First-principles data

Formula, Space group, Functional, Result
Na4Mn3Sb2O10, P-1, r2SCAN+U, E_form -1.9 eV/atom
Ho₂Ni₂Al intermetallic, No. 71, r²SCAN, density 8.66 g/cm³; ΔE vs. competing phases -10 meV per atom; density of states at the Fermi level 0.55 per eV per atom